1. HfO2 (amorphous, 6.7 surface F per nm²), Si atom (bonded to N and 3 C; one of 2 alike) of intact adsorbed SiMe3(NHSiMe3), coverage 0.84 per nm²: PBEsol ΔSCF on r2SCAN+rVV10 geometries (remark: not checked against measurements; one small patch, and a learned potential made the glass; the surface is metastable, as it has a lower form) core-level Si 2p3/2 binding-energy shift (relative to Si bonded to N and 3 C in gaseous SiMe3(NHSiMe3)) 0.39 eV
2. RhSi (Pnma), randomly placed interstitial O atoms, 12.0 per 100 lattice sites: PBEsol (remark: a cell changed shape, which a film might not allow) typical distance from O to the nearest O 3.32 Å, typical distance from O to the nearest Rh 2.13 Å, typical distance from O to the nearest Si 1.76 Å, typical distance from Rh to the nearest Rh 2.82 Å, typical distance from Rh to the nearest Si 2.34 Å, typical distance from Si to the nearest Si 2.73 Å
3. non-crystalline In–Ga–Zn oxide with [In]:[Ga]:[Zn] = 4:1:1, O atom (bonded to 4 In; 2.99 Å from the defect) at an O vacancy with one H 3.5 Å away (charge -1; as H on metal; the missing O was bonded to 2 In and 1 Ga; the metals nearest to the vacant site are In at 1.7 Å, In at 1.8 Å, In at 2.1 Å, In at 3.0 Å and In at 3.6 Å): r2SCAN (remark: such values missed their lab check; a learned potential made the glass; it may ionize in a larger cell; metals trap two of the electrons, and in HSE06 such forms are almost never as stable as charge +1) quadrupole coupling C_Q of ¹⁷O 2.11 MHz, field-gradient asymmetry η 0.76
4. dissociation of adsorbed SiH2Cl2 into SiHCl2* and H* on Si-terminated CoSi2(111) bearing 1.8 PF3 per nm², 1.12 nm² cell: RPBE//rev-vdW-DF2 reverse activation barrier from the separately adsorbed products 1.22 eV, energy of the transition state relative to the gas-phase reactant 0.81 eV
5. reaction 1/2 [RuCl2(CO)3]2(g) + 2/3 AlH3(N(CH3)3)(g) → Ru(s) + 2/3 AlCl3(g) + 2/3 N(CH3)3(g) + 3 CO(g) + H2(g): RPBE//rev-vdW-DF2 (remark: this method missed its lab check, putting depositions too far uphill) electronic reaction energy 0.58 eV, reaction free energy with each gas at 1 bar (200 °C) -2.50 eV, reaction free energy with each gas at 1 bar (300 °C) -3.08 eV, reaction free energy with each gas at 1 bar (400 °C) -3.66 eV
6. an O vacancy near the interface of amorphous Al2O3 on β-Ga2O3(-201), 3.3 Å into the β-Ga2O3 from interface 1, at a site bonded to 3 Ga: HSE06 (remark: one site in one model; this method missed its lab check; includes rebonding) mass-weighted displacement ΔQ between the charge states (+2/0) 14.2 amu^½ Å
7. gallium-doped Si3Ge (P-4m2) containing 2.5×10²⁰ cm⁻³ of substitutional Ga_Si (0.694% of that sublattice), ordered alloy, periodic array of neutral dopants, site beside 2 Si and 2 Ge, at the undoped r2SCAN lattice, site symmetry mm2, no spin-orbit coupling: r2SCAN (remark: not checked against measurements; another form is close in energy, and other methods may prefer it) shift of the valence band edge on doping (aligned at the host's cores) 0.060 eV, spectral weight kept by the valence band edge 92 %, share of the valence band edge on Ga 2.6 %, shift of the conduction band edge on doping (aligned at the host's cores) 0.019 eV, spectral weight kept by the conduction band edge 100 %, share of the conduction band edge on Ga 0.4 %
8. HCl-mediated Sc–O bond scission in the Sc2O3 model cluster ScCl2(H2O)-OSc(OH)2(H2O) in water, 3 further explicit waters, etchant at 1 mol/L, its parts already together, a path on which the metal first binds the new group: ωB97M-V/C-PCM//B3LYP-D4 (remark: this method missed its lab check; the change with temperature is unreliable; the metal has fewer neighbors than in many solids, so may react far more easily than its film; the metal may hold too few waters; ωB97M-V's barriers on metals are below measured ones; forms with a further bridge, which can be much lower, were left out) log10 of the Eyring rate per bond in s⁻¹ (80 °C, 1 mol/L of preassociated etchant) 2.3
9. bare Ag(111), ordered monolayer of the alcohol C4H10O (R-OH → RO* + ½ H2, R = butyl), 4.63 molecules per nm², 1 per cell: r2SCAN+rVV10 on rev-vdW-DF2 geometries (remark: not checked against measurements) reaction energy per molecule (from the uncoated surface and the gas, negative if favourable) -0.19 eV, work function of the uncoated surface 4.53 eV
10. AlN, Mg_Al-Va_Al associate, charge 0, spin 1, about Cs symmetry, nucleus: Al with 4 N at 1.85 to 1.90 Å, 4.65 Å from the atom with the most spin, mean of 2 alike: HSE06 (remark: the ground state is unsure; may be spin-contaminated; the isotropic part lacks core polarization) principal ²⁷Al hyperfine value (smallest in size) 13.3 MHz, principal ²⁷Al hyperfine value (middle in size) 15.0 MHz, principal ²⁷Al hyperfine value (largest in size) 16.2 MHz
11. Au(111) (clean surface), ordered monolayer of the alcohol C8H18O (R-OH → RO* + ½ H2, R = octyl), 4.58 molecules per nm², 1 per cell: BEEF-vdW on rev-vdW-DF2 geometries (remark: not checked against measurements; without the herringbone reconstruction) reaction energy per molecule (from the uncoated surface and the gas, negative if favourable) 0.66 eV, work function of the uncoated surface 5.34 eV
12. interstitial H near the SiO2/Si0.5Ge0.5(001) interface, with the Si0.5Ge0.5 strained to Si, 1.1 Å into the amorphous SiO2 from interface 2, bonded to 2 Si at charge +1, bonded to 1 Si at charge -1, Fermi level at the VBM of Si0.5Ge0.5, against H2 molecules: HISS (remark: one site in one model; its rebonding leaves an atom further out short of a bond; not checked against measurements) formation energy (charge 0) 1.20 eV